DFT results

crystal; space group; system; method; result
Ge1 Sc2 Te4; -; freestanding sheet; hybrid DFT (HSE06); ionization potential 5.50 eV
Hf2NbN3; P-3m1; on the lattice of Hf2ZrN3; PW91; density of states within about 0.2 eV of the Fermi level 0.336 states/eV per atom
Al2 In4 N5 P1; P3m1; -; HSEsol; calculated band gap 0.00 eV
Mn1 O6 Sr2 Te1; C2/m; -; WC+U; largest spin moment on one atom 4.520 μB